First-principles data

[r²SCAN] CaPt2Si2 [I4/mmm, #139]: −ε′/ε″ (532 nm) = 0.61, reflectance R at λ = 532 nm = 54 %, light transmittance τv of a layer of thickness 10 nm under daylight illumination = 45 %, reflectance contrast between polarisations at 532 nm = 15 points
[r²SCAN] BaHgSn [P6_3/mmc, #194]: −ε′/ε″ (532 nm) = 0.03, reflectance R at λ = 532 nm = 42 %, light transmittance τv of a layer of thickness 10 nm under daylight illumination = 38 %, reflectance contrast between polarisations at 532 nm = 22 points